CH3CH2I(a) → CH3CHI(a) + H(a) on the Rh(111) surface with a preadsorbed iodine density of 5.0 atoms/nm², surface cell area 1.01 nm² by RPBE//rev-vdW-DF2 (remark: the clean surface's value is doubtful) → energy of the transition state less that on the clean surface, both relative to the gas 1.73 eV
reaction Ru(CH2CHCHCH2)(PhEt)* → Ru(CH2CHCHCH)(PhEt)* + H* on Ru(10-15) precovered with 1.2 PhEt per nm², 1.69 nm² cell, PhEt: ethylbenzene by rev-vdW-DF2 (remark: this method missed its lab check on clean surfaces' barriers; it binds differently on the clean surface) → energy of the transition state less that on the clean surface, both relative to the gas -0.71 eV